Simulation summary

compound  symmetry  case  method  remark  result
ordered ZnS0.8Se0.2  No. 82  -  HSE  -  calculated Eg^dir 3.164 eV
Mg2CdZn2S5 (magnesium cadmium zinc sulfide)  No. 119  -  GGA-PBEsol  -  volume 21.6 Å³/atom
Ti3NiPd2Ge3 (titanium nickel palladium germanide)  No. 38  +1.5% uniaxial strain along [100]  r²SCAN  without LO-TO splitting  highest phonon wavenumber at q = 0 (without LO–TO splitting) 280 cm-1
HfHgS2  P3m1  -  GGA-PBEsol  -  single-crystal elastic constant C11 93.68 GPa; single-crystal elastic constant C12 17.40 GPa; single-crystal elastic constant C13 0.38 GPa; single-crystal elastic constant C33 26.10 GPa; single-crystal elastic constant C44 -1.48 GPa
Mg2Pb2SnS5  R3m  at 1 GPa  GGA-PBEsol  without LO-TO splitting  highest phonon wavenumber at q = 0 (without LO–TO splitting) 320 cm-1
LaTaO4 (lanthanum tantalum oxide)  No. 88  -  HSE  -  calculated Eg^dir 6.559 eV
Ni2Ir intermetallic  No. 187  -  HSE  doubtful: the run may have ended in a false, metastable or unconverged electronic or spin state  lowest zone-center optical phonon frequency (negative if imaginary) -305.1 cm-1
Cd2HgS2Se  Imm2  -  Stillinger-Weber (force field)  -  Hill shear modulus 32.13 GPa; Young's modulus E in the Hill approximation 81.63 GPa; Poisson's ratio (Voigt–Reuss–Hill average) 0.270; longitudinal sound velocity vl (polycrystalline) 4.097 km/s; vt (polycrystal) 2.298 km/s; Debye temperature from elastic constants 257.5 K
Sr2PdAuN (strontium palladium gold nitride)  No. 123  -  GGA-PBEsol  -  single-crystal elastic constant C33 209.4 GPa; single-crystal elastic constant C44 25.45 GPa; ωp (basal plane) 1.705 eV; direction-averaged ρλ 41.76 10⁻¹⁶ Ω m²; product of resistivity and electron mean free path in the ab plane 71.63 10⁻¹⁶ Ω m²; Poisson's ratio (Voigt–Reuss–Hill average) 0.279
Pt4GaSn intermetallic  No. 123  -  r²SCAN  doubtful  density of states N(E) averaged over approximately EF ± 0.2 eV 0.337 states/eV per atom
Mg2ZnO3 (magnesium zinc oxide)  No. 71  -  GGA-PBEsol  -  ε(0) 14.2
ordered AgTe0.25S1.75  No. 1  -  r²SCAN  -  distance from Te to its farthest first-shell neighbor 2.392 Å